According to DFT-PBEsol, Na3ScCl6 [R3] (on the lattice of Na3LuCl6) has a calculated band-gap energy of 4.1 eV.

At the DFT-r2SCAN level, Mn3Si2Te6 [P-31c] (at 3 GPa) (remark: not the ground state) shows a magnetic moment of 1.1 Bohr magnetons per atom.

At the WC level, GeMg4O5 [I4/mmm] (at 20 GPa) shows a calculated band-gap energy of 0.0 eV.

According to BLYP, A15-type GeV3 (+1% uniaxial strain along [110]) has an electronic DOS in a window of about ±0.2 eV centered on the Fermi energy of 1.584 states/eV per atom.

According to SevenNet-l3i5 (machine-learned potential), CaGa2Sb [P4/mmm] has an average volume per atom of 24 Å³/atom.

At the DFT-r2SCAN level, MoNb4Re [Cmmm] (at 6 GPa) shows a lattice parameter a of 4.515 Å, a b-axis length of 9.698 Å, a length of lattice vector c of 4.519 Å, a mass density of 10.97 g cm⁻³, a ⟨d_NN⟩ of 2.746 Å and a smallest first-neighbour distance of molybdenum of 2.744 Å.

According to rev-vdW-DF2, β-O5V2 (remark: doubtful) has a CBM effective mass of 1.03 m_0.

According to DFT-PBEsol, AlNbO6Sn2 [Amm2] has a heat of formation of -2.2 eV/atom.

At the MACE-MPA-0 (machine-learned potential) level, Al3Sc5 [P4/mmm] shows a heat of formation of -0.3 eV/atom.

According to SevenNet-0 (machine-learned potential), Cl5Cs2NaNbO [I4mm] has an average volume per atom of 29 Å³/atom.

At the DFT-PBEsol level, Mo3O16WZr2 [P1] (+0.5% biaxial strain in the (001) plane) shows a CBM effective mass of 1.84 m_0.

At the r2SCAN+rVV10 level, CdI2O2Pb2 [C2/m] (remark: doubtful) shows a CBM effective mass of 0.44 m_0.